oxidative attack of aqueous HO2⁻ on the Si–H bond of Si(OH)F2-H, 3 further explicit waters, etchant at 1 mol/L, multistep oxidation by DLPNO-CCSD(T)/CBS//B3LYP-D4 plus ωB97M-V/SMD solvation (remark: this method missed its lab check) → Gibbs energy of the reactant complex relative to the separated reactants (25 °C) -28.6 kJ/mol, Gibbs energy of the intermediate relative to the separated reactants (adduct, 25 °C) -41.2 kJ/mol, Gibbs energy of the second transition state relative to the separated reactants (H-O forms, Si-H breaks, O-O breaks and H transfer, 25 °C) 16.9 kJ/mol, Gibbs energy of the product complex relative to the separated reactants (25 °C) -506.1 kJ/mol
HCl-induced splitting of the Si–N bond in a water-solvated silicon nitride cluster (SiF3-N(SiH3)2), 3 further explicit waters, etchant at 1 mol/L, its parts already together, associative path by ωB97M-V/C-PCM//B3LYP-D4 (remark: this method missed its lab check) → Gibbs energy of the reactant complex relative to the separated reactants (25 °C) 32.1 kJ/mol, Gibbs energy of the first transition state relative to the separated reactants (Si-O forms, 25 °C) 53.0 kJ/mol, Gibbs energy of the first intermediate relative to the separated reactants (adduct, 25 °C) 52.2 kJ/mol, Gibbs energy of the second transition state relative to the separated reactants (H transfer, 25 °C) 60.5 kJ/mol, Gibbs energy of the second intermediate relative to the separated reactants (adduct, 25 °C) 59.6 kJ/mol, Gibbs energy of the third transition state relative to the separated reactants (H transfer, 25 °C) 65.4 kJ/mol
aqueous-phase scission of the silicon–oxygen bond in Si(OSiH3)F2-OSiH3 (a molecular model for SiO2) by HF, no further explicit waters, etchant at 1 mol/L, associative path by PBE0-D3(BJ)/SMD//B3LYP-D4 (remark: this method missed its lab check) → Gibbs energy of the reactant complex relative to the separated reactants (25 °C) 26.5 kJ/mol, Gibbs energy of the first transition state relative to the separated reactants (Si-F forms and H transfer, 25 °C) 109.3 kJ/mol, Gibbs energy of the intermediate relative to the separated reactants (adduct, 25 °C) 29.8 kJ/mol, Gibbs energy of the second transition state relative to the separated reactants (Si-O breaks, 25 °C) 30.6 kJ/mol, Gibbs energy of the product complex relative to the separated reactants (25 °C) 14.6 kJ/mol
aqueous cleavage of the Si-N bond of SiF3-NHSiH3 (a cluster model of silicon nitride) by water (helped by NH4⁺), 3 further explicit waters, etchant at 1 mol/L, associative path by PBE0-D3(BJ)/SMD//B3LYP-D4 (remark: this method missed its lab check) → Gibbs energy of the reactant complex relative to the separated reactants (25 °C) 23.6 kJ/mol, Gibbs energy of the first transition state relative to the separated reactants (Si-O forms, 25 °C) 34.4 kJ/mol, Gibbs energy of the first intermediate relative to the separated reactants (adduct, 25 °C) 16.2 kJ/mol, Gibbs energy of the second intermediate relative to the separated reactants (adduct, 25 °C) 23.9 kJ/mol, Gibbs energy of the third intermediate relative to the separated reactants (adduct, 25 °C) -9.9 kJ/mol, Gibbs energy of the product complex relative to the separated reactants (25 °C) -40.1 kJ/mol
aqueous-phase scission of the titanium–oxygen bond in Ti(OH)3-OTi(OH)3 (a molecular model for TiO2) by HF, 3 further explicit waters, etchant at 1 mol/L, a path on which the metal first binds the new group by r2SCAN-D4/SMD//B3LYP-D4 (remark: this method missed its lab check; includes the metal's uptake of water; the metal may hold too few waters; forms with a further bridge, which can be much lower, were left out) → Gibbs energy of the reactant complex relative to the separated reactants (25 °C) 5.3 kJ/mol, Gibbs energy of the first intermediate relative to the separated reactants (with the bond whole and a new group other than water on the metal, 25 °C) -32.0 kJ/mol, Gibbs energy of the second transition state relative to the separated reactants (3 H transfers, 25 °C) 10.3 kJ/mol, Gibbs energy of the second intermediate relative to the separated reactants (with the bond whole and a new group other than water on the metal, 25 °C) 4.1 kJ/mol, Gibbs energy of the third transition state relative to the separated reactants (Ti-O breaks, 25 °C) 10.8 kJ/mol, Gibbs energy of the product complex relative to the separated reactants (25 °C) 1.0 kJ/mol
cleavage of the Si–O bond in Si(OH)3-OH by aqueous H2SO4, 3 further explicit waters, etchant at 1 mol/L, its parts already together, associative path by ωB97M-V/SMD//B3LYP-D4 (remark: this method missed its lab check) → Gibbs energy of the reactant complex relative to the separated reactants (25 °C) 12.7 kJ/mol, Gibbs energy of the first transition state relative to the separated reactants (Si-O forms and 2 H transfers, 25 °C) 50.1 kJ/mol, Gibbs energy of the first intermediate relative to the separated reactants (adduct, 25 °C) 41.8 kJ/mol, Gibbs energy of the second intermediate relative to the separated reactants (adduct, 25 °C) 43.3 kJ/mol, Gibbs energy of the second transition state relative to the separated reactants (Si-O breaks, 25 °C) 45.6 kJ/mol, Gibbs energy of the product complex relative to the separated reactants (25 °C) 20.8 kJ/mol
HF2⁻-induced splitting of the Si–N bond of the water-solvated silicon nitride cluster Si(OH)3-NH2, 3 further explicit waters, etchant at 1 mol/L, associative path by LC-ωPBE-D3(BJ)/SMD//B3LYP-D4 (remark: this method missed its lab check) → Gibbs energy of the reactant complex relative to the separated reactants (25 °C) 9.8 kJ/mol, Gibbs energy of the first transition state relative to the separated reactants (Si-F forms, 25 °C) 34.8 kJ/mol, Gibbs energy of the intermediate relative to the separated reactants (adduct, 25 °C) -31.1 kJ/mol, Gibbs energy of the second transition state relative to the separated reactants (Si-N breaks, 25 °C) -13.0 kJ/mol, Gibbs energy of the product complex relative to the separated reactants (25 °C) -36.5 kJ/mol
the aqueous cleavage of the Si-O bond of SiH3-OSiH3 (a cluster model of hydrogen silsesquioxane) by HF, 3 further explicit waters, etchant at 1 mol/L, associative path by DLPNO-CCSD(T)/CBS//B3LYP-D4 plus ωB97M-V/SMD solvation (remark: this method missed its lab check) → Gibbs energy of the reactant complex relative to the separated reactants (25 °C) 33.2 kJ/mol, Gibbs energy of the first intermediate relative to the separated reactants (adduct, 25 °C) 64.6 kJ/mol, Gibbs energy of the second intermediate relative to the separated reactants (adduct, 25 °C) 26.5 kJ/mol, Gibbs energy of the product complex relative to the separated reactants (25 °C) 21.0 kJ/mol
Si–Si bond cleavage in the silicon cluster model Si(SiH3)2(OH)-SiH3 by OH⁻ in the presence of N(CH3)4⁺ in aqueous solution, 3 further explicit waters, etchant at 1 mol/L, its parts already together, associative path by ωB97M-V/C-PCM//B3LYP-D4 (remark: this method missed its lab check) → Gibbs energy of the reactant complex relative to the separated reactants (25 °C) -27.5 kJ/mol, Gibbs energy of the first transition state relative to the separated reactants (Si-O forms, 25 °C) 20.4 kJ/mol, Gibbs energy of the first intermediate relative to the separated reactants (adduct, 25 °C) -6.8 kJ/mol, Gibbs energy of the second transition state relative to the separated reactants (Si-Si breaks, 25 °C) -1.2 kJ/mol, Gibbs energy of the second intermediate relative to the separated reactants (with the bond broken and a new group on the center, 25 °C) -25.6 kJ/mol, Gibbs energy of the third transition state relative to the separated reactants (H transfer, 25 °C) -19.8 kJ/mol
nucleophilic cleavage of the Si–Si bond by HO2⁻(aq) (O–O intact) in the silicon model cluster SiH2(SiH3)-SiH3, 3 further explicit waters, etchant at 1 mol/L, associative path by LC-ωPBE-D3(BJ)/SMD//B3LYP-D4 (remark: this method missed its lab check) → Gibbs energy of the reactant complex relative to the separated reactants (25 °C) 27.3 kJ/mol, Gibbs energy of the first transition state relative to the separated reactants (Si-O forms, 25 °C) 33.9 kJ/mol, Gibbs energy of the first intermediate relative to the separated reactants (adduct, 25 °C) 27.9 kJ/mol, Gibbs energy of the second intermediate relative to the separated reactants (with the bond broken and a new group on the center, 25 °C) 73.3 kJ/mol, Gibbs energy of the product complex relative to the separated reactants (25 °C) -50.8 kJ/mol
the aqueous cleavage of the As-O bond of As(OH)2-OAs(OH)2 (a cluster model of the native oxide of a III-V compound of As) by water, 3 further explicit waters, in pure water, associative path by ωB97M-V/C-PCM//B3LYP-D4 (remark: this method missed its lab check) → Gibbs energy of the reactant complex relative to the separated reactants (25 °C) 11.6 kJ/mol, Gibbs energy of the intermediate relative to the separated reactants (adduct, 25 °C) 80.0 kJ/mol, Gibbs energy of the product complex relative to the separated reactants (25 °C) 6.0 kJ/mol
the aqueous cleavage of the B-F bond of [BF3-F]⁻ by acid hydrolysis with H3O⁺, 3 further explicit waters, etchant at 1 mol/L, direct path with no adduct by ωB97M-V/SMD//B3LYP-D4 (remark: this method missed its lab check) → Gibbs energy of the reactant complex relative to the separated reactants (25 °C) 24.7 kJ/mol, Gibbs energy of the transition state relative to the separated reactants (B-O forms, B-F breaks and 2 H transfers, 25 °C) 119.3 kJ/mol, Gibbs energy of the product complex relative to the separated reactants (25 °C) 51.4 kJ/mol
oxidation of GeH(SiH3)F–SiH3 (SiGe model cluster) at the Ge–Si bond by CH3COOOH(aq), 3 further explicit waters, etchant at 1 mol/L, multistep oxidation by PBE0-D3(BJ)/SMD//B3LYP-D4 (remark: this method missed its lab check) → Gibbs energy of the reactant complex relative to the separated reactants (25 °C) 22.5 kJ/mol, Gibbs energy of the first transition state relative to the separated reactants (Si-O forms and 3 H transfers, 25 °C) 67.9 kJ/mol, Gibbs energy of the intermediate relative to the separated reactants (with the bond whole, 25 °C) 70.2 kJ/mol, Gibbs energy of the second transition state relative to the separated reactants (Ge-O forms, Ge-Si breaks, O-O breaks and H transfer, 25 °C) 75.5 kJ/mol, Gibbs energy of the product complex relative to the separated reactants (25 °C) -413.0 kJ/mol
F⁻ attack on a GeF3-SnH3 cluster representing GeSn with Ge–Sn bond rupture in aqueous medium, 3 further explicit waters, etchant at 1 mol/L, associative path by PBE0-D3(BJ)/SMD//B3LYP-D4 (remark: this method missed its lab check) → Gibbs energy of the reactant complex relative to the separated reactants (25 °C) 40.5 kJ/mol, Gibbs energy of the first intermediate relative to the separated reactants (adduct, 25 °C) 5.8 kJ/mol, Gibbs energy of the second transition state relative to the separated reactants (Ge-O forms, 25 °C) 20.2 kJ/mol, Gibbs energy of the second intermediate relative to the separated reactants (adduct, 25 °C) 16.9 kJ/mol, Gibbs energy of the third transition state relative to the separated reactants (Ge-Sn breaks, 25 °C) 108.2 kJ/mol, Gibbs energy of the third intermediate relative to the separated reactants (with the bond broken and a new group on the center, 25 °C) 97.0 kJ/mol
aqueous cleavage of the Si-C bond of Si(OH)3-CH=CH2 (a cluster model of a low-k film, as made or after a plasma) by HF, 3 further explicit waters, etchant at 1 mol/L, associative path by LC-ωPBE-D3(BJ)/SMD//B3LYP-D4 (remark: this method missed its lab check) → Gibbs energy of the reactant complex relative to the separated reactants (25 °C) 19.3 kJ/mol, Gibbs energy of the first transition state relative to the separated reactants (Si-F forms and H transfer, 25 °C) 63.6 kJ/mol, Gibbs energy of the intermediate relative to the separated reactants (adduct, 25 °C) 58.7 kJ/mol, Gibbs energy of the second transition state relative to the separated reactants (Si-C breaks and H transfer, 25 °C) 140.7 kJ/mol, Gibbs energy of the product complex relative to the separated reactants (25 °C) -90.7 kJ/mol
aqueous-phase hydrolysis of the Ga-As linkage by water in the GaCl2(H2O)-AsH2 cluster representing GaAs, 3 further explicit waters, in pure water, hydrolysis by ωB97M-V/SMD//B3LYP-D4 (remark: this method missed its lab check; includes the metal's uptake of water; the metal may hold too few waters) → Gibbs energy of the reactant complex relative to the separated reactants (25 °C) -2.1 kJ/mol, Gibbs energy of the first transition state relative to the separated reactants (H transfer, 25 °C) 66.0 kJ/mol, Gibbs energy of the intermediate relative to the separated reactants (with the bond whole and no new group other than water on the metal, 25 °C) 35.9 kJ/mol, Gibbs energy of the second transition state relative to the separated reactants (Ga-As breaks, 25 °C) 48.8 kJ/mol, Gibbs energy of the product complex relative to the separated reactants (25 °C) 4.3 kJ/mol
the aqueous cleavage of the B-O bond of B(OH)2-OSi(OH)3 (a cluster model of borosilicate glass) by HF2⁻, 3 further explicit waters, etchant at 1 mol/L, associative path by ωB97M-V/SMD//B3LYP-D4 (remark: this method missed its lab check) → Gibbs energy of the reactant complex relative to the separated reactants (25 °C) 1.7 kJ/mol, Gibbs energy of the first transition state relative to the separated reactants (B-F forms and H transfer, 25 °C) 34.0 kJ/mol, Gibbs energy of the first intermediate relative to the separated reactants (adduct, 25 °C) 4.2 kJ/mol, Gibbs energy of the second transition state relative to the separated reactants (H transfer, 25 °C) 15.7 kJ/mol, Gibbs energy of the second intermediate relative to the separated reactants (adduct, 25 °C) 7.5 kJ/mol, Gibbs energy of the third transition state relative to the separated reactants (B-O breaks and H transfer, 25 °C) 33.0 kJ/mol
aqueous oxidation of the Ge-H bond of GeH(GeH3)2-H (a cluster model of germanium) by H2O2 with HF, 3 further explicit waters, etchant at 1 mol/L, its parts already together, one-step oxidation by PBE0-D3(BJ)/SMD//B3LYP-D4 (remark: this method missed its lab check) → Gibbs energy of the reactant complex relative to the separated reactants (25 °C) 21.4 kJ/mol, Gibbs energy of the transition state relative to the separated reactants (Ge-O forms, H-O forms, Ge-H breaks, O-O breaks and H transfer, 25 °C) 114.7 kJ/mol, Gibbs energy of the product complex relative to the separated reactants (25 °C) -345.6 kJ/mol
wet-etch step in which aqueous OH⁻ breaks the Hf-O bond of the HfO2 cluster model Hf(OH)3-OHf(OH)3, 3 further explicit waters, etchant at 1 mol/L, hydrolysis by LC-ωPBE-D3(BJ)/SMD//B3LYP-D4 (remark: this method missed its lab check; includes the metal's uptake of water; the metal may hold too few waters; forms with a further bridge, which can be much lower, were left out) → Gibbs energy of the reactant complex relative to the separated reactants (25 °C) -142.3 kJ/mol, Gibbs energy of the transition state relative to the separated reactants (Hf-O breaks, 25 °C) -86.3 kJ/mol, Gibbs energy of the product complex relative to the separated reactants (25 °C) -87.6 kJ/mol
the aqueous cleavage of the Zr-O bond of Zr(OH)3-OSi(OH)3 (a cluster model of a silicate of Zr) by HF, 3 further explicit waters, etchant at 1 mol/L, a path on which the metal first binds the new group by LC-ωPBE-D3(BJ)/SMD//B3LYP-D4 (remark: this method missed its lab check; includes the metal's uptake of water; the metal may hold too few waters; forms with a further bridge, which can be much lower, were left out) → Gibbs energy of the reactant complex relative to the separated reactants (25 °C) -43.8 kJ/mol, Gibbs energy of the first transition state relative to the separated reactants (Zr-F forms, 25 °C) -5.1 kJ/mol, Gibbs energy of the first intermediate relative to the separated reactants (with the bond whole and a new group other than water on the metal, 25 °C) -77.6 kJ/mol, Gibbs energy of the second transition state relative to the separated reactants (2 H transfers, 25 °C) -29.9 kJ/mol, Gibbs energy of the second intermediate relative to the separated reactants (with the bond whole and a new group other than water on the metal, 25 °C) -37.9 kJ/mol, Gibbs energy of the third transition state relative to the separated reactants (Zr-O breaks, 25 °C) -23.9 kJ/mol
oxidation of the Si–H bond in the silicon cluster model Si(SiH3)(OH)2–H by peracetic acid in water, 3 further explicit waters, etchant at 1 mol/L, multistep oxidation by PBE0-D3(BJ)/SMD//B3LYP-D4 (remark: this method missed its lab check) → Gibbs energy of the reactant complex relative to the separated reactants (25 °C) 10.5 kJ/mol, Gibbs energy of the first transition state relative to the separated reactants (Si-O forms and 3 H transfers, 25 °C) 63.9 kJ/mol, Gibbs energy of the first intermediate relative to the separated reactants (adduct, 25 °C) 50.3 kJ/mol, Gibbs energy of the second intermediate relative to the separated reactants (adduct, 25 °C) 36.7 kJ/mol, Gibbs energy of the third transition state relative to the separated reactants (H-O forms, Si-H breaks, O-O breaks and 3 H transfers, 25 °C) 84.0 kJ/mol, Gibbs energy of the product complex relative to the separated reactants (25 °C) -437.9 kJ/mol
the aqueous cleavage of the Si-N bond of Si(NH2)2F-N(SiH3)2 (a cluster model of silicon nitride) by acid hydrolysis with H3O⁺, 3 further explicit waters, etchant at 1 mol/L, associative path by r2SCAN-D4/SMD//B3LYP-D4 (remark: this method missed its lab check) → Gibbs energy of the reactant complex relative to the separated reactants (25 °C) 7.3 kJ/mol, Gibbs energy of the first transition state relative to the separated reactants (Si-O forms, 25 °C) 21.3 kJ/mol, Gibbs energy of the first intermediate relative to the separated reactants (adduct, 25 °C) -7.5 kJ/mol, Gibbs energy of the second transition state relative to the separated reactants (H transfer, 25 °C) -3.3 kJ/mol, Gibbs energy of the second intermediate relative to the separated reactants (adduct, 25 °C) -10.5 kJ/mol, Gibbs energy of the third intermediate relative to the separated reactants (adduct, 25 °C) -63.1 kJ/mol
Si–H bond cleavage in the silicon cluster model SiH(SiH3)2-H by H2F3⁻ in aqueous solution, 3 further explicit waters, etchant at 1 mol/L, associative path by DLPNO-CCSD(T)/CBS//B3LYP-D4 plus ωB97M-V/SMD solvation (remark: this method missed its lab check) → Gibbs energy of the reactant complex relative to the separated reactants (25 °C) 32.0 kJ/mol, Gibbs energy of the first transition state relative to the separated reactants (Si-F forms and 2 H transfers, 25 °C) 84.4 kJ/mol, Gibbs energy of the intermediate relative to the separated reactants (adduct, 25 °C) 78.6 kJ/mol, Gibbs energy of the second transition state relative to the separated reactants (Si-H breaks and 2 H transfers, 25 °C) 95.0 kJ/mol, Gibbs energy of the product complex relative to the separated reactants (25 °C) -35.0 kJ/mol
the aqueous oxidation of the Si-Si bond of SiH2(OH)-Si(SiH3)2GeH3 (a cluster model of SiGe) by HO2⁻, 3 further explicit waters, etchant at 1 mol/L, multistep oxidation by r2SCAN-D4/SMD//B3LYP-D4 (remark: this method missed its lab check) → Gibbs energy of the reactant complex relative to the separated reactants (25 °C) -13.5 kJ/mol, Gibbs energy of the first transition state relative to the separated reactants (Si-O forms, 25 °C) 16.5 kJ/mol, Gibbs energy of the intermediate relative to the separated reactants (adduct, 25 °C) -1.5 kJ/mol, Gibbs energy of the second transition state relative to the separated reactants (Si-O forms, Si-Si breaks, O-O breaks and H transfer, 25 °C) -21.4 kJ/mol, Gibbs energy of the product complex relative to the separated reactants (25 °C) -502.7 kJ/mol
aqueous oxidation of the Si-Si bond of SiH-Si under the dimer of a nine-atom cage cut from Si(100) and capped with H (a cluster model of silicon) by peracetic acid, 3 further explicit waters, etchant at 1 mol/L, one-step oxidation by PBE0-D3(BJ)/SMD//B3LYP-D4 (remark: this method missed its lab check) → Gibbs energy of the reactant complex relative to the separated reactants (25 °C) 19.8 kJ/mol, Gibbs energy of the transition state relative to the separated reactants (2 Si-O bonds form, Si-Si breaks, O-O breaks and 4 H transfers, 25 °C) 100.0 kJ/mol, Gibbs energy of the product complex relative to the separated reactants (25 °C) -431.9 kJ/mol
Si-Si oxidation step for Si in HCl/H2O2/H2O solution (cluster model: SiH2(SiH3)-SiH3), 3 further explicit waters, etchant at 1 mol/L, its parts already together, one-step oxidation by ωB97M-V/C-PCM//B3LYP-D4 (remark: this method missed its lab check) → Gibbs energy of the reactant complex relative to the separated reactants (25 °C) 33.0 kJ/mol, Gibbs energy of the transition state relative to the separated reactants (2 Si-O bonds form, Si-Si breaks, O-O breaks and H transfer, 25 °C) 142.6 kJ/mol, Gibbs energy of the product complex relative to the separated reactants (25 °C) -474.3 kJ/mol
the aqueous cleavage of the Si-N bond of Si(NH2)2(OH)-NHSiH3 (a cluster model of silicon nitride) by HF, 3 further explicit waters, etchant at 1 mol/L, associative path by PBE0-D3(BJ)/SMD//B3LYP-D4 (remark: this method missed its lab check) → Gibbs energy of the reactant complex relative to the separated reactants (25 °C) -11.2 kJ/mol, Gibbs energy of the first transition state relative to the separated reactants (Si-O forms, 25 °C) 22.1 kJ/mol, Gibbs energy of the first intermediate relative to the separated reactants (adduct, 25 °C) -1.5 kJ/mol, Gibbs energy of the second intermediate relative to the separated reactants (adduct, 25 °C) -10.9 kJ/mol, Gibbs energy of the third transition state relative to the separated reactants (3 H transfers, 25 °C) 5.0 kJ/mol, Gibbs energy of the third intermediate relative to the separated reactants (adduct, 25 °C) -48.9 kJ/mol
HF-induced splitting of the Si–N bond in a water-solvated silicon nitride cluster (Si(NH2)F2-NHSiH3), 3 further explicit waters, etchant at 1 mol/L, associative path by PBE0-D3(BJ)/SMD//B3LYP-D4 (remark: this method missed its lab check) → Gibbs energy of the reactant complex relative to the separated reactants (25 °C) 20.0 kJ/mol, Gibbs energy of the first transition state relative to the separated reactants (Si-F forms and 4 H transfers, 25 °C) 39.8 kJ/mol, Gibbs energy of the first intermediate relative to the separated reactants (adduct, 25 °C) -40.0 kJ/mol, Gibbs energy of the second transition state relative to the separated reactants (Si-O forms, 25 °C) -10.1 kJ/mol, Gibbs energy of the second intermediate relative to the separated reactants (adduct, 25 °C) -22.4 kJ/mol, Gibbs energy of the third transition state relative to the separated reactants (3 H transfers, 25 °C) -12.8 kJ/mol
aqueous cleavage of the B-O bond of [B(OH)3-OSiH3]⁻ (a cluster model of borosilicate glass) by water (helped by H3PO4), 3 further explicit waters, etchant at 1 mol/L, dissociative path by r2SCAN-D4/SMD//B3LYP-D4 (remark: this method missed its lab check) → Gibbs energy of the reactant complex relative to the separated reactants (25 °C) -30.2 kJ/mol, Gibbs energy of the first transition state relative to the separated reactants (B-O breaks and 2 H transfers, 25 °C) -13.9 kJ/mol, Gibbs energy of the intermediate relative to the separated reactants (with the bond broken and nothing in its place, 25 °C) -47.9 kJ/mol, Gibbs energy of the second transition state relative to the separated reactants (B-O forms, 25 °C) -3.2 kJ/mol, Gibbs energy of the product complex relative to the separated reactants (25 °C) -10.5 kJ/mol
splitting of the Si(OH)2-Si bond by HF at a (100)-type edge atom of a water-solvated ten-atom silicon cage with dangling bonds saturated by hydrogen, 3 further explicit waters, etchant at 1 mol/L, associative path by LC-ωPBE-D3(BJ)/SMD//B3LYP-D4 (remark: this method missed its lab check) → Gibbs energy of the reactant complex relative to the separated reactants (25 °C) 11.3 kJ/mol, Gibbs energy of the first transition state relative to the separated reactants (Si-F forms and 2 H transfers, 25 °C) 60.8 kJ/mol, Gibbs energy of the first intermediate relative to the separated reactants (adduct, 25 °C) 63.4 kJ/mol, Gibbs energy of the second intermediate relative to the separated reactants (with the bond broken and a new group on the center, 25 °C) 67.6 kJ/mol, Gibbs energy of the third transition state relative to the separated reactants (2 H transfers, 25 °C) 66.0 kJ/mol, Gibbs energy of the product complex relative to the separated reactants (25 °C) -75.1 kJ/mol
the aqueous cleavage of the Si-C bond of SiF3-CH3 (a cluster model of a low-k organosilicate) by HF with H3O⁺, 3 further explicit waters, etchant at 1 mol/L, its parts already together, associative path by ωB97M-V/SMD//B3LYP-D4 (remark: this method missed its lab check) → Gibbs energy of the reactant complex relative to the separated reactants (25 °C) 32.8 kJ/mol, Gibbs energy of the first transition state relative to the separated reactants (Si-F forms, 25 °C) 51.2 kJ/mol, Gibbs energy of the intermediate relative to the separated reactants (adduct, 25 °C) 44.5 kJ/mol, Gibbs energy of the second transition state relative to the separated reactants (Si-O forms, Si-C breaks and H transfer, 25 °C) 151.5 kJ/mol, Gibbs energy of the product complex relative to the separated reactants (25 °C) -46.5 kJ/mol
wet-chemical step in which aqueous OH⁻ breaks the Si-Br bond on post-halogen-etch silicon (modeled as the cluster SiH(SiH3)2-Br), 3 further explicit waters, etchant at 1 mol/L, direct path with no adduct by r2SCAN-D4/SMD//B3LYP-D4 (remark: this method missed its lab check) → Gibbs energy of the reactant complex relative to the separated reactants (25 °C) 29.7 kJ/mol, Gibbs energy of the product complex relative to the separated reactants (25 °C) -91.8 kJ/mol